{"compound": "free-standing (010) slab of polar orthorhombic (Pca21) HfO2 with 6 cation layers", "system": "c-axis polarization, 1 H2O added to each side of the slab, in-plane cell area 26 Å²", "method": "PBEsol on r2SCAN+rVV10 geometries", "remark": "the same calculation in r2SCAN+rVV10 missed its lab check; the bare film is only metastable", "reaction energy per H2O taken up by the bare film (negative if exothermic) [eV]": -1.918}
{"compound": "bixbyite In2O3", "space_group": "Ia-3, No. 206", "system": "As-on-O substitution, overall spin moment 1 μB when the defect charge is +2, 0 μB when it is +1", "method": "HISS", "remark": "it has rearranged away from the named sites; one charge is never the lowest (negative U); the host also self-traps holes; from an extrapolated curve; such barriers missed their lab check, and real ones can be far lower", "classical barrier for hole capture at charge state +1 (configuration-coordinate diagram) [eV]": 0.43}